Calculated properties

With DFT (r2SCAN), we obtain for Mg on Si's site next to P on Si's site in alpha-quartz SiO2 (P3221) (net spin 0 μB at charge +1 and 1 μB at charge 0, in a metastable form at charge 0) (remark: it has rearranged away from the named sites; the spin is unsure; one vibration describes it poorly; one charge would lose its carrier to a band; such values missed their lab check) an effective phonon energy (charge +1, along the +1/0 configuration coordinate) of 49 meV, a Huang Rhys factor (charge 0, from the geometry of charge +1) of 210, an effective phonon energy (charge 0, along the +1/0 configuration coordinate) of 24 meV and an emission width at 0 K (electron capture at charge +1) of 0.99 eV.
Calculations on the hydrogen–calcium complex (H_i–Ca_Hf) in baddeleyite-type HfO2 (0 charge state, S = 1/2, symmetry close to C1) with DD-PBE0 on HSE06 geometries (remark: this charge is never the stable one) yield a net spin on all the Ca atoms of 0.01 electrons, a net spin on all the H atoms of 0.00 electrons, a net spin on all the Hf atoms of -0.03 electrons and a net spin on all the O atoms of 1.03 electrons.
Calculations on an ordered monolayer of the alkyne C8H6 (Si-H* + R-C≡CH → Si-CH=CHR*, R = phenyl) on Si(110), with one H on each top Si atom with rev-vdW-DF2 (remark: this kind of calculation missed its lab check) yield a packing density with the lowest energy per molecule (out of 3.19 and 4.79) of 4.79 molecules/nm².